GGA-PBEsol predicts that an fcc Cu bicrystal with substitutional Cl at its Σ5 (310)[001] symmetric tilt boundary (1 Cl/(0.20 nm² GB), tension ⊥ GB, T = 0 K, fixed lateral cell, 40-site bicrystal, min. width 3.6 Å, GB–GB distance 12 Å, ε vs. clean bicrystal length, tension > 0) has a normal stress at 0% strain of -5.3 GPa, a normal stress at 3% strain of 0.4 GPa, a normal stress at 6% strain of 4.9 GPa, a normal stress at 9% strain of 8.6 GPa, a normal stress at 12% strain of 11.2 GPa and a normal stress at 12.75% strain of 11.6 GPa.